According to LDA, Al2SeS (#10) has a hole effective mass mh* harmonically averaged over directions of 0.900 m_e.
At the r²SCAN level, Mn2GaC MAX phase (P63/mmc) shows an E_form of -0.21 eV/atom.
In the lab, MgGeO3 (ilmenite structure, R-3) shows a longitudinal speed of sound of 7.97 km/s (polycrystal) and a transverse speed of sound of 4.21 km/s (polycrystal). At the rigid-ion Morse (force field) level, magnesium metagermanate (#12) shows a Voigt–Reuss–Hill shear modulus of 66.69 GPa, a modulus of elasticity (Hill average) of 169.6 GPa, a Poisson's ratio (Hill) of 0.271, a polycrystalline longitudinal sound velocity of 6.994 km s⁻¹, a transverse sound velocity vt of the polycrystalline aggregate of 3.918 km s⁻¹ and a Debye temperature from elastic wave velocities of 582.4 K.
According to LDA, Mn2Mg2SiGe (#74) (remark: not the ground state) has a net spin moment of 0.82 μB per atom.
At the r²SCAN level, RhCu2Ga (P4/mmm) (+3% uniaxial strain along [110], other dimensions held) shows a min. optical phonon freq. at Γ (imag. as negative) of 136.4 1/cm.
According to r²SCAN, Zn3Cd3S2Te4 (#8) (+1.5% biaxial strain in the (001) plane, other dimensions held) (remark: without LO-TO splitting) has a highest phonon wavenumber at q = 0 (without LO–TO splitting) of 265 1/cm.
At the r²SCAN level, Ge2SSe (#141) shows an E_form of -0.14 eV/atom.
At the HSE06 level, TiCsO6Br (#149) shows a computed lowest direct bandgap of 2.885 eV.
According to HSE06, Co2LaMgP2 (#164) has a DOS within ~0.2 eV of EF of 0.425 states/eV per atom, a Voigt–Reuss–Hill shear modulus of 72.66 GPa, a modulus of elasticity (Hill average) of 183.2 GPa, a C11 of 225.1 GPa, a C12 of 85.88 GPa and a C13 of 74.00 GPa.
At the SevenNet-0 (machine-learned potential) level, MgLaAsO (#129) shows a min. optical phonon freq. at Γ (imag. as negative) of 62.73 1/cm.
According to BEEF-vdW, Ta6O (C2/m) (at 15 GPa) has a DOS within ~0.2 eV of EF of 0.508 states/eV per atom.
At the r²SCAN level, ScCsTe2 (#194) shows a computed lowest direct bandgap of 1.734 eV.
At the HSE06 level, Al5InN6 (#156) shows a computed band-gap energy of 2.71 eV.
Experiment gives Mn3Ga (cubic D0_3, Fm-3m) a saturation moment per atom of 0.133 μB (film, 300 K, on V-buffered MgO, possible atomic disorder). At the optB86b-vdW level, cubic Mn3Ga (Fm-3m) shows a net spin moment of 0.01 μB per atom.
At the HSE06 level, CdRb2F2I2 (#139) shows a computed lowest direct bandgap of 3.795 eV, a hole effective mass mh* harmonically averaged over directions of 1.604 m_e, a Voigt–Reuss–Hill shear modulus of 7.30 GPa, a modulus of elasticity (Hill average) of 18.27 GPa, a C11 of 35.03 GPa and a C12 of 23.80 GPa.
At the DD-r²SCANH level, MgAgKSeS (#2) shows a computed lowest direct bandgap of 3.865 eV.
According to PBEsol, La4Sb3As (#221) has a K0 of 60 GPa.
According to rMS-RPBEl, ZnMgTe2 (#115) (1 + 1 superlattice) has a volume per atom of 31.9 Å³ per atom.
According to LDA, RhTaGe (#216) (remark: doubtful) has a hole effective mass mh* harmonically averaged over directions of 0.475 m_e.
According to optB86b-vdW, Sr2KO6I (#148) has a computed band-gap energy of 2.92 eV.
According to HSE06, ZrV3CN3 (Amm2) has a DOS within ~0.2 eV of EF of 0.244 states/eV per atom.
At the LDA level, Pd2CsH (#227) shows a volume per atom of 17.3 Å³ per atom.
According to PBEsol, ZnTaZr (#74) (remark: without LO-TO splitting) has a highest phonon wavenumber at q = 0 (without LO–TO splitting) of 263 1/cm.
At the HSE06 level, AlZn2MgCa (#119) (remark: doubtful: it includes the strain energy of another functional's geometry) shows an E_form of -0.19 eV/atom.